r2SCAN+D3(BJ) run on AlIn2GaSe2S2 (Cm) (remark: doubtful: the cell and its end members may not have kept one structure) finished: energy of mixing from In3GaSe2S2 and Al3GaSe2S2 in the Cm structure = -11.18 meV/atom